formula	symmetry	system	theory	remark	DFT-RPBE energy of side-by-side N2 dissociation products [eV]
(0 1 0) orthorhombic Co4LaZn surface	Cmmm	-	RPBE	on the Co side of (010), next to Co and La	0.22
(0 1 0) orthorhombic In3O2Y7 surface	Cmmm	-	RPBE	on (010), next to In and Y	-2.38
(1 0 0) tetragonal CaGdTl2 surface	P4/mmm	-	RPBE	on the GdTl side of (100), next to Ca, Gd and Tl	-1.91
Li4CaZn	Cmmm	(110) surface	RPBE	on the LiCa side of (110), next to Ca, Li and Zn	-1.67
(0 0 1) tetragonal InNb8SSe6Ta8 surface	P4mm	-	RPBE	on the In side of (001), next to Nb and Ta	-2.22
(0 1 0) orthorhombic La2NiSi2 surface	Cmcm	-	RPBE	on (010), next to La and Ni	-2.04
(11-21) hexagonal MnNbSi surface	P-62m	-	RPBE	on the MnSi side of (11−21), next to Mn and Nb	-3.19
(1 1 1) orthorhombic B2CeOs2 surface	Fddd	-	RPBE	on (111), nearest to B and Os	-1.09
(1 0 1) monoclinic CuGa3Ge6Lu6Ni2Y6 surface	Pm	-	RPBE	on the second side of (101), next to Ga and Lu	-3.55
(2 1 1) orthorhombic B2CoMo2 surface	Immm	-	RPBE	on (211), nearest to B and Mo	-1.45
(0 0 1) monoclinic Ir3Os3W2 surface	P21/m	-	RPBE	on (001), next to Os and W	0.89